DFT results

When the (103) face of Ba7SnBi2O2 (I4/mmm) (Sn-terminated, with Ba beneath and, on the other side, Ba-terminated, with BaO beneath) is calculated with r2SCAN+rVV10, the γ_avg is 0.77 J/m2 and the average of the principal surface stresses (mean of both faces, tension positive) is 0.3 N/m.

We ran r2SCAN+rVV10 with HSE06 band edges on the point defect V_F in SnNbF7 (P2_1/m) (Wyck. 2e, frac. coords [0.38, 0.25, 0.42]) (remark: By its imaginary polar vibration the perfect crystal would distort at 0 K, and these numbers are for the undistorted form) and found that its free-to-bound emission linewidth at 300 K (hole capture in charge state 0) is 0.73 eV.

We ran r2SCAN+rVV10 on MnFeSe4 (C2/m) and found that its exfoliation energy per unit area is 21.9 meV/Å², its E_exfol/atom is 79 meV atom⁻¹, its monolayer density of states at the Fermi level is 0.09 per eV per atom and its VB–CB overlap (monolayer) is 0.09 eV.

We ran DFT (r2SCAN) on a neutral Si vacancy in Nb5Si3 (I4/mcm) (site 8h at 0.37 0.87 0, Si-rich) and found that its defect formation enthalpy ΔH_f is 2.9 eV.

We ran r2SCAN with HSE06 band edges on the point defect V_O in SrMgB2O5 (P2_1/c) (Wyck. 4e, frac. coords [0.15, 0.62, 0.87]) and found that its (2+/0) CTL above the VBM is 3.37 eV, its (2+/0) CTL below the CBM is 3.26 eV, its (0/-) CTL above the VBM is 6.11 eV, its (0/-) CTL below the CBM is 0.51 eV, its (-/2-) CTL above the VBM is 6.31 eV and its (-/2-) CTL below the CBM is 0.32 eV.

We ran r2SCAN with HSE06 band edges on the point defect V_Mg in high-temperature clinoenstatite (MgSiO3) (4e position (0, 0.74, 0.25), grown under conditions most conducive to this defect) and found that its defect formation energy with E_F halfway between the VBM and CBM is 1.20 eV.

We ran DFT (r2SCAN) on the (103) face of YNi2P2 (I4/mmm) (Ni-terminated, with P beneath) and found that its isotropic part of the surface stress tensor (positive for tension) is 1.8 N/m.

We ran DFT (r2SCAN) on Cd on Al's site in wurtzite AlN (P63mc) and found that its (+/0) CTL above the VBM is 0.02 eV and its (0/-) CTL above the VBM is 0.64 eV.